Task: estimate the r2SCAN+rVV10 result for Ba3SbO (space group Pm-3m, no. 221) (remark: metallic, and in good metals electrons carry most of the heat).
Answer: B/G 1.79, speed of longitudinal sound waves 3.71 km s⁻¹, shear wave velocity 2.10 km s⁻¹, average sound velocity 2.34 km s⁻¹, Debye temperature 221 K and amorphous limit of the lattice thermal conductivity 0.45 W/m·K